DFT results

With TASK, we obtain for MoTi2Ge6 in C222 ((001)-plane biaxial strain: +1%) a density of states within about 0.2 eV of the Fermi energy of 0.283 states/eV per atom.

Calculations on PbCu2S3 in Cc with PET-OMAD-S (machine-learned potential) yield a Hill-averaged shear modulus G_H of 11.98 GPa, a Young's modulus (Voigt–Reuss–Hill average) of 33.87 GPa, an isotropic Poisson ratio (VRH) of 0.414, a longitudinal acoustic velocity (polycrystalline average) of 3.752 km s⁻¹, an isotropic aggregate V_S of 1.437 km s⁻¹ and an elastic Debye temperature θ_D of 177.2 K.